Computed values

C14 Cr2Ta, dilute-limit Ga incorporation by r2SCAN meta-GGA (remark: it replaces Cr; with a chemical potential of 0.0 eV for the replaced atom) => heat of solution from its element -0.91 eV